Simulation summary

* As₂P [Cm, #8]: r²SCAN+rVV10 electron mass (at 6° from the normal to the bc plane) 0.21 m_e, electron mass (along b) 0.37 m_e, electron mass (at 6° from c) 0.85 m_e
* trigonal Mn₂Sb₂O₇: r²SCAN+U effective density of valence states at 300 K 2.4e+20 per cm³, distance to the next valence band of its spin 0.00 eV, distance to the valence top of the other spin 0.59 eV
* BiIrF₈ [P2₁/m, #11]: r²SCAN+rVV10 gap slope with pressure -40.2 meV/GPa, calculated gap slope with log volume 1.32 eV, calculated least direct gap slope with log volume 1.32 eV, log moment slope with log volume 0.06, hydrostatic bulk modulus 32.9 GPa
* Mg₂InNpO₆ [R3, #146]: DFT (r2SCAN) electron density of states mass 27 m_e, effective density of conduction states at 300 K 3.6e+21 per cm³, distance to the next conduction band of its spin 0.01 eV, distance to the conduction bottom of the other spin 0.49 eV, hole mass 7.1 m_e, hole density of states mass 12 m_e